| Compound | Space group | System | Theory | Remark | Result |
|---|---|---|---|---|---|
| monoclinic InGaZnO$_4$ | P2/m, #10 | substitutional platinum impurity at the gallium site (PtGa), Ga and Zn ordered in rows, charge +2, spin 1/2, about C1 symmetry, nucleus: O with 1 Pt at 1.91 Å, 1 Ga at 1.93 Å and 1 Zn at 2.13 Å, 1.91 Å from the atom with the most spin | HSE06 | - | isotropic ¹⁷O hyperfine constant A$_{iso}$ -37.2 MHz; anisotropic ¹⁷O hyperfine coupling constant b (A∥ = a + 2b) -24.3 MHz; ¹⁷O NQCC 9.93 MHz; asymmetry parameter η 0.65; Voronoi spin population of the atom 0.134 electrons; site-projected net spin of s character (PAW sphere) 0.005 electrons |
| alpha-quartz SiO$_2$ | P3$_2$21, #154 | substitutional niobium impurity at the silicon site (NbSi), lowest formation energy configuration for each q | r2SCAN | not checked against measurements | acceptor ionization energy (1-/0) 5.90 eV; pressure derivative of the (0/-1) level position above the valence-band maximum 28 meV/GPa; pressure coefficient of the depth of the (0/-1) charge transition level below the conduction band edge 65 meV/GPa |
| Al(hfac)(CH3) adsorbed on Cu(111) | - | hfac: hexafluoroacetylacetonate | r2SCAN+rVV10//rev-vdW-DF2 | the same calculation in rev-vdW-DF2 missed its lab check | energy of formation from Al(s), CH$_4$(g), H$_2$O(g), HF(g) and H$_2$(g) 8.05 eV |
| *MoO(OH)I$_2$ → *MoO$_2$I$_2$ + *H over Mo(111) | - | - | harmonic transition-state theory on rev-vdW-DF2 | this method missed its lab check on barriers; a bond is so stretched that an adsorbate may be little more than its pieces; the barrier may be far too high, as the path may not begin at the reactant's lowest pose | common logarithm of the rate constant of the back reaction in s⁻¹ per site, at 300 °C and unit coverages -8.2 |
| a-HfO$_2$ (6.7 OH/nm²) | - | reaction OH* + iPrOH → OiPr* + H2O (iPrOH = isopropanol), supercell area of 1.19 nm² | ωB97M-V//r2SCAN+rVV10 | r2SCAN+rVV10 missed its lab check on barriers; one patch of a glass that a learned potential made | E$_{TS}$ − E$_{IS}$, with the adsorbed state as initial state (IS) 0.72 eV; ΔE$_{TS}$ (vs. separated reactants) -0.60 eV |
| loss of one H from AlH$_3$(N(CH$_3$)$_3$)* to form AlH$_2$(N(CH$_3$)$_3$)* and H* on ruthenium (0001) | - | - | r2SCAN+rVV10//rev-vdW-DF2 | the same calculation in rev-vdW-DF2 missed its lab check; it probably has a faster way to split | barrier height from the adsorbed reactant to the transition state 0.11 eV; E$_{TS}$ relative to the gas-phase reactant -4.65 eV |
| oxygen vacancy near the a-SiO$_2$/a-InGaZnO$_4$ interface (model 2) | - | 0.4 Å into the amorphous SiO2 from interface 1, total charge +1, reaction: H in the O vacancy → the vacancy + H on a nearby anion | HSE06 + transition-state theory with a kT/h prefactor | one path at one site in one model; an end point may not be fully relaxed; may include a change elsewhere in the stack; more than one step, with one saddle converged; not checked against measurements | log₁₀ of the forward reaction rate (s⁻¹) including zero-point energy at 125 °C -16.5; log₁₀ of the forward reaction rate (s⁻¹) including zero-point energy at 400 °C -4.2 |
| NH$_2$/NH-terminated β-Si$_3$N$_4$(0001) (6.0 NH$_2$ nm⁻², 6.0 NH nm⁻²) | - | reaction N-AlMe2* + NH3 → N-AlMe(NH2)* + CH4 (co-reactant's ligand exchange; following N-H* + AlMe3 → N-AlMe2* + CH4; the grafted Al is bonded to one N and two NH2 of the surface), surface supercell of 1.50 nm² | r2SCAN+rVV10 | - | TS distance between the H and C atoms that become bonded 1.89 Å; TS distance between the Al and N atoms that become bonded 2.03 Å; d(N–H) at the TS (bond cleaved) 1.04 Å; d(Al–C) at the TS (bond cleaved) 2.94 Å; lower limit of the transition-state imaginary frequency 223 cm-1 |